Q: What does r2SCAN+rVV10 give for the reaction Al-O + H2O → Al-OH + H-O of one molecule with one Al-O bond in LaAlO3 (amorphous) (at one 1.75 Å bond picked as typical, with the attacked Al bonded to 4 O, and the leaving O to 2 Al and 2 La at angles of 85°, 121° and 126° to the bond, before the molecule comes) (remark: a learned potential made the glass)?
A: The Bader charge of the attacked Al is 2.47 e and the Bader charge of the leaving O is -1.63 e.

Task: estimate the r2SCAN+rVV10 result for the reaction Al-O + HCl → Al-Cl + H-O of one molecule with one Al-O bond in amorphous HfAl2O5 (at one 1.85 Å bond picked as typical, with the attacked Al bonded to 4 O, and the leaving O to 3 Al at angles of 119° and 121° to the bond, in the product) (remark: a learned potential made the glass; other bonds change too; the molecule falls apart with no barrier).
Answer: Bader charge of the attacked Al 2.49 e, Bader charge of the leaving O -1.53 e, Bader charge of the molecule's Cl -0.84 e and Bader charge of the transferred H 0.65 e

Q: What does r2SCAN+rVV10 give for the reaction Al-O + H2 → Al-H + H-O of one molecule with one Al-O bond in Al2SiO5 (amorphous) (at a 1.87 Å Al–O bond taken as representative, attacked Al coordinated to 5 O, leaving O to 4 Al at angles of 84°, 123° and 138° to the bond, before the molecule approaches) (remark: a learned potential made the glass)?
A: The Bader charge of the attacked Al is 2.51 e and the Bader charge of the leaving O is -1.68 e.

Task: estimate the r2SCAN+rVV10 result for the reaction Al-O + HBr → Al-Br + H-O of one molecule with one Al-O bond in Al3O3N (amorphous) (at one 1.84 Å bond picked as typical, with the attacked Al bonded to 4 O and 1 N, and the leaving O to 3 Al at angles of 95° and 122° to the bond, with the molecule beside it, before it reacts) (remark: a learned potential made the glass; other bonds change too).
Answer: Bader charge of the attacked Al 2.49 e, Bader charge of the leaving O -1.66 e, Bader charge of the molecule's Br -0.25 e and Bader charge of the transferred H 0.15 e